{"formula": "gas-phase dissociative electron attachment e⁻ + MoOCl(OEt) → MoOCl⁻ + OEt", "xc": "ωB97M-V//ωB97X-D3(BJ)", "remark": "not checked against measurements; a ground state's spin is unsure; a structure keeps a stray imaginary mode", "thermochemical onset at 0 K [eV]": 2.54}
{"formula": "amorphous InGaZnO4 with 6.9 OH groups/nm²", "case": "Cl atom (bonded to Ta; Cl-Ta 2.35 Å) of intact adsorbed TaCl5, surface coverage 0.86 nm⁻²", "xc": "HSE06 ΔSCF on r2SCAN+rVV10 geometries", "remark": "its lab check passed, but had no case like this; one small patch, and a learned potential made the glass; the surface is metastable, as it has a lower form; at best metastable, as a reacted form is lower; a bond of the surface opens", "Cl 2p3/2 core-level binding energy (CLBE, from the surface's pre-adsorption vacuum level, aligned to one measured peak) [eV]": 203.05}
{"formula": "hydroxylated α-Al2O3(0001) surface with 15.3 bridging OH groups per nm²", "case": "F atom (bonded to Al; accepting 2 H bonds from O) of intact adsorbed AlMe2F, surface coverage 0.73 nm⁻²", "xc": "HSE06 ΔSCF on r2SCAN+rVV10 geometries", "remark": "not checked against measurements", "core-level F 1s binding-energy shift (relative to F bonded to Al in gaseous AlMe2F) [eV]": -2.02}
{"formula": "baddeleyite-type hafnium dioxide", "case": "interstitial oxygen (O_i), net magnetization 0 μB (q = 0), 1 μB (q = -1)", "xc": "HISS", "remark": "a lower electronic state was found; one charge is never the lowest (negative U); one vibration describes it poorly; such values missed their lab check", "HR factor, q = 0, starting at the q = -1 geometry": 87, "effective phonon energy ħΩ in charge state 0, along the 0/-1 configuration coordinate [meV]": 38, "effective phonon energy ħΩ in charge state -1, along the 0/-1 configuration coordinate [meV]": 27}
{"formula": "gaseous CO(OH)2⁺", "case": "doublet, cation of: carbonic acid", "xc": "ωB97X-D3(BJ)", "shortest C–O bond length [angstrom]": 1.268, "length of the longest C–O bond [angstrom]": 1.290, "bond length between O and H [angstrom]": 0.978}
{"formula": "a-Si3N4 with 4.3 NH2/nm² and 4.3 NH/nm²", "case": "tricarbonyl(trimethylenemethane)ruthenium adsorbed on a full inhibitor layer of butylamine (bound by BuNH2 → C4H11N*; 1.7 per nm²), less one molecule per cell,, simulation cell cross-section 1.16 nm²", "xc": "r2SCAN+rVV10", "remark": "not checked against measurements; one patch of a glass that a learned potential made; the slab has a lower form", "molecular adsorption energy (negative if bound) [eV]": -0.73}
{"formula": "the aqueous cleavage of the B-F bond of [BF3-F]⁻ by water", "case": "3 further explicit waters, in pure water, direct path with no adduct", "xc": "ωB97M-V/SMD//B3LYP-D4", "remark": "this method missed its lab check", "ΔE‡_elec(gas) contribution to ΔG‡ (25 °C) [kJ mol⁻¹]": 129.0, "solvation contribution to the Gibbs free energy of activation (implicit solvent, 25 °C) [kJ mol⁻¹]": -15.0, "ΔZPVE term in ΔG‡ (25 °C) [kJ mol⁻¹]": -8.0, "thermal enthalpy term in the activation free energy at 25 °C [kJ mol⁻¹]": 10.3, "entropic component of the activation free energy (−TΔS, 25 °C) [kJ mol⁻¹]": 16.1}
{"formula": "CH3CHOH adsorbed on Rh(111)", "xc": "rev-vdW-DF2", "smallest bond length between C of the adsorbate and Rh of the surface [angstrom]": 2.08, "smallest bond length between O of the adsorbate and Rh of the surface [angstrom]": 2.23, "largest C-H bond length inside the adsorbate [angstrom]": 1.11, "C–C bond length in the adsorbate [angstrom]": 1.51, "C–O bond length in the adsorbate [angstrom]": 1.47, "O–H bond length in the adsorbate [angstrom]": 0.98}
{"formula": "NH3* + F* → NH2* + HF* on Ir(111) predosed to 7.8 F per nm²", "case": "cell cross-section 1.03 nm^2", "xc": "optB88-vdW//rev-vdW-DF2", "remark": "the same calculation in rev-vdW-DF2 missed its lab check on clean surfaces' barriers; a lower path, on which other bonds change too, may exist", "activation barrier with respect to the separately adsorbed reactants [eV]": 1.80, "ΔΔE_TS (covered − clean, each vs. gas phase) [eV]": -0.37}
{"formula": "adsorbed MoO2Br2 on Mo(110) with preadsorbed H at 10.7 atoms/nm²", "case": "cell cross-section 1.12 nm^2", "xc": "r2SCAN+rVV10//rev-vdW-DF2", "remark": "the same calculation in rev-vdW-DF2 missed its lab check on clean surfaces; it may split as it lands", "ΔE_ads (negative for stable adsorption) [eV]": -4.93, "change in adsorption energy relative to the clean surface (positive = weaker binding) [eV]": 1.12}
{"formula": "cubic ruthenium monoaluminide", "sg": "Pm-3m", "case": "free-standing (110) slab, 0.21 nm thick,, conduction along [1-10] at 300 K, thickness of 1 atomic plane", "xc": "DFT-r2SCAN", "remark": "not checked against measurements; magnetic here, unlike the bulk, perhaps spuriously", "Sharvin conductance per width GSh/W at a Fermi-level offset of -0.2 eV [G₀/nm]": 4.40, "Sharvin conductance per width GSh/W at a Fermi-level offset of -0.1 eV [G₀/nm]": 4.40, "Sharvin conductance per width GSh/W at a Fermi-level offset of +0.1 eV [G₀/nm]": 4.44, "Sharvin conductance per width GSh/W at a Fermi-level offset of +0.2 eV [G₀/nm]": 4.43}
{"formula": "cubic indium sesquioxide", "case": "vacancy on the indium sublattice paired with a vacancy on the oxygen sublattice (VIn–VO), charge 0, spin 1/2, on the In site with 6 O at a mean 2.19 Å, about C1 symmetry, nucleus: In with 6 O at 2.11 to 2.22 Å, 4.66 Å from the atom with the most spin", "xc": "r2SCAN on HSE06 geometries", "remark": "this charge is never the stable one; the isotropic part lacks core polarization", "indium-115 isotropic HFC constant [MHz]": -23.3, "¹¹⁵In dipolar hyperfine coupling T (A∥ = A_iso + 2T) [MHz]": 0.92}
{"formula": "isolated system of one neutral beryllium atom and one neutral lead atom", "case": "head-on approach along the lowest potential curve found, at the stated c.m. energy", "xc": "scalar-relativistic ωB97M-V", "remark": "not checked against measurements", "internuclear separation at closest approach for E = 300 eV [angstrom]": 0.622, "internuclear separation at closest approach for E = 1000 eV [angstrom]": 0.4065, "internuclear separation at closest approach for E = 3000 eV [angstrom]": 0.2598}
{"formula": "HfCl4/H/Si0.5Ge0.5(100)-(2×1) with 1 ML H, i.e. one H per surface dimer atom", "case": "molecularly adsorbed at 0.82 per nm²", "xc": "HSE06-D3//r2SCAN+rVV10", "remark": "not checked against measurements; one random arrangement of the alloy", "binding energy to the surface (negative if bound) [eV]": -0.75}
{"formula": "amorphous In-Ga-Zn oxide (In:Ga:Zn = 1:2:1)", "case": "Ga atom (bonded to 5 O at 1.90 to 2.02 Å), defect-free, quenched sample 4", "xc": "HSE06 on r2SCAN geometries", "remark": "such values missed their lab check; a learned potential made the glass", "⁷¹Ga quadrupole coupling C_Q (eQV_zz/h) [MHz]": -14.4}
{"formula": "the gas-phase dissociation Pt(CO)2⁺ → Pt(CO) + CO⁺", "xc": "ωB97M-V//ωB97X-D3(BJ)", "remark": "not checked against measurements; unsure, as CCSD(T) disagrees", "0 K dissociation energy [eV]": 7.48}
{"formula": "C40 HfSn2", "case": "r2SCAN lattice parameters and atomic positions", "xc": "HSE06 + Boltzmann transport with a constant relaxation time", "remark": "the same calculation in r2SCAN missed its lab check on Hall coefficients for a constant mean free path; the mean Hall coefficient's sign depends on the scattering that is assumed", "ordinary RH (B ∥ a, B → 0, 295 K) [×10⁻¹⁰ m³/C]": -1.66, "weak-field ordinary Hall constant at 295 K for a c-axis field (positive if hole-like) [×10⁻¹⁰ m³/C]": -0.791, "orientationally averaged weak-field ordinary Hall coefficient at 295 K [×10⁻¹⁰ m³/C]": -1.37}
{"formula": "single-silanol-terminated (101) surface of α-cristobalite SiO2 with a hydroxyl density of 4.9 nm⁻²", "case": "etch step (*O)3Si(NH2) + HF(g) → (*O)2SiF(NH2) + *OH (HF breaking the Si-O back bond), supercell cross-section 1.63 nm²", "xc": "transition-state theory on RPBE//r2SCAN+rVV10", "remark": "r2SCAN+rVV10 missed its lab check on barriers; a higher saddle may lie on the way", "log10 of the elementary-step rate per free surface site in s⁻¹ from the gas at p = 1 Torr and T = 250 °C": -7.8, "log10 of the elementary-step rate per free surface site in s⁻¹ from the gas at p = 1 Torr and T = 600 °C": -3.8, "log₁₀[k(25 °C)/s⁻¹] for reaction from the adsorbed complex": -14.0, "log₁₀[k(250 °C)/s⁻¹] for reaction from the adsorbed complex": -2.6, "log₁₀[k(600 °C)/s⁻¹] for reaction from the adsorbed complex": 3.5}
{"formula": "the gas-phase ion-pair formation e⁻ + HOCH2CH2OH → CH2CH2OH⁺ (rearranged) + OH⁻ + e⁻", "case": "parent molecule: ethylene glycol", "xc": "CCSD(T)//ωB97X-D3(BJ)", "remark": "not checked against measurements", "thermochemical onset at 0 K [eV]": 8.68}
{"formula": "AlH(OH)2⁺ → H⁺ + Al(OH)2 in the gas phase", "xc": "ωB97M-V//ωB97X-D3(BJ)", "remark": "not checked against measurements; a structure keeps a stray imaginary mode", "0 K dissociation energy [eV]": 6.48}
{"formula": "F_O in amorphous In-Ga-Zn-O (In:Ga:Zn = 5:1:3)", "case": "site mean", "xc": "DD-PBE0", "remark": "a learned potential made the glass; not checked against measurements; the sites that gave a value needn't be typical", "reaction energy ΔE for V_O (charge 0) + ½F2 → filled site (charge +1) with EF at the conduction band minimum (negative if favourable) [eV]": -4.40, "reaction energy ΔE for V_O (charge +2) + ½F2 → filled site (charge +1) with EF at the conduction band minimum (negative if favourable) [eV]": -4.45}
{"formula": "the gas-phase reaction Pd(MeCp)2 → Pd(MeCp) + MeCp", "xc": "PBE0-D3(BJ)", "remark": "a ground state's spin is unsure", "d_min(Pd-C) to the leaving ligand in the reactant [angstrom]": 2.358, "longest Pd-C bond length to the leaving ligand in the reactant [angstrom]": 2.370, "Σ(Wiberg-Mayer bond orders) to the leaving ligand": 0.89, "QTAIM charge of the leaving ligand in the reactant [e]": -0.25, "electronic dissociation energy to frozen fragments [kJ mol⁻¹]": 278}
{"formula": "gaseous Ti(NMe2)(OH)⁻", "case": "doublet, anion of: (dimethylamido)(hydroxo)titanium", "xc": "r2SCAN-D4//ωB97X-D3(BJ)", "electronic energy difference E(quartet) − E(doublet) [eV]": 0.21}
{"formula": "Y3InC", "sg": "Pm-3m", "case": "r2SCAN structure", "xc": "PBEsol + Boltzmann transport with a constant mean free path", "remark": "not checked against measurements; its Fermi surface is small, so slight doping could change this greatly", "transverse Lorentz-force magnetoresistance Δρ/ρ (mean over three axes, B × MFP = 100 T nm) [%]": 7.4, "transverse Lorentz-force magnetoresistance Δρ/ρ (mean over three axes, B × MFP = 1000 T nm) [%]": 190, "three-axis-averaged longitudinal orbital magnetoresistance at Bλ = 100 T·nm [%]": 0.87, "three-axis-averaged longitudinal orbital magnetoresistance at Bλ = 1000 T·nm [%]": 5.8}